At the r2SCAN level, Ba₄O₃ (Pm3̄m) shows a theoretical density of 5.74 g/cm³, a formation energy with respect to competing phases of 85 meV/atom, an atomisation energy per atom of 4.67 eV per atom and a DOS at E_F of 0.30 per eV per atom.

According to r2SCAN, CuAsO4 (C2/c) has a theoretical density of 4.15 g/cm³, a formation energy with respect to competing phases of 58 meV/atom and an atomisation energy per atom of 3.98 eV per atom.

At the r2SCAN+rVV10 level, rock salt scandium monoselenide shows a theoretical density of 5.11 g/cm³, an atomisation energy per atom of 5.29 eV per atom and a DOS at E_F of 0.585 per eV per atom.

According to r2SCAN, Cu₃Pd₂Sr₃ (Cmcm) has a theoretical density of 5.76 g/cm³, a formation energy with respect to competing phases of 44 meV/atom, an atomisation energy per atom of 3.46 eV per atom and a DOS at E_F of 0.35 per eV per atom.

At the r2SCAN+rVV10 level, Bi₃In₅ (I4/mcm) shows a theoretical density of 8.85 g/cm³, a formation energy with respect to competing phases of 54 meV/atom, an atomisation energy per atom of 2.58 eV per atom and a DOS at E_F of 0.49 per eV per atom.

Experimentally, ScB12 (Fm-3m) has a density of 2.836 g/cm³ (cubic, X-ray density). At the r2SCAN+rVV10 level, cubic scandium dodecaboride shows a theoretical density of 2.87 g/cm³, a formation energy with respect to competing phases of -19 meV/atom, an atomisation energy per atom of 6.37 eV per atom and a DOS at E_F of 0.08 per eV per atom.

According to r2SCAN+rVV10, 6H-BaTcO3 (P63/mmc) has a theoretical density of 7.02 g/cm³, a formation energy with respect to competing phases of -73 meV/atom and an atomisation energy per atom of 5.97 eV per atom.

At the r2SCAN+rVV10 level, PtSbTe (Pbca) shows a theoretical density of 10.17 g/cm³ and a DOS at E_F of 0.459 per eV per atom.

According to r2SCAN, Ta₂TiC₃ (P3̄m1) has a theoretical density of 11.42 g/cm³, a formation energy with respect to competing phases of 21 meV/atom, an atomisation energy per atom of 8.04 eV per atom and a DOS at E_F of 0.29 per eV per atom.

Experimentally, Tb2Ti2O7 (Fd-3m) has a density of 6700 kg/m³. According to r2SCAN+rVV10, pyrochlore terbium titanate has a theoretical density of 6.79 g/cm³ and a formation energy with respect to competing phases of 14 meV/atom.

At the HSE06 level, Sr2GaN (Cmcm) shows a theoretical density of 4.34 g/cm³ and a formation energy with respect to competing phases of 142 meV/atom.

At the HSE06 level, La7Cu16FeO32 (C2) shows a theoretical density of 6.47 g/cm³ and a formation energy with respect to competing phases of 49 meV/atom.

At the r2SCAN+rVV10 level, Cd₄CuSe₅ (I4̄m2) shows a theoretical density of 5.68 g/cm³, a formation energy with respect to competing phases of 44 meV/atom, an atomisation energy per atom of 2.87 eV per atom and a DOS at E_F of 0.28 per eV per atom.

According to r2SCAN, magnesium hexafluorostannate (R3̄) has a theoretical density of 3.99 g/cm³, a formation energy with respect to competing phases of -94 meV/atom and an atomisation energy per atom of 4.43 eV per atom.

At the r2SCAN level, Cu₂IrHf₃ (P3̄m1) shows a theoretical density of 14.01 g/cm³, a formation energy with respect to competing phases of 27 meV/atom, an atomisation energy per atom of 6.18 eV per atom and a DOS at E_F of 0.71 per eV per atom.

At the r2SCAN level, Y₂AsSe (P4/mmm) shows a theoretical density of 5.69 g/cm³, a formation energy with respect to competing phases of 10 meV/atom, an atomisation energy per atom of 5.38 eV per atom and a DOS at E_F of 0.31 per eV per atom.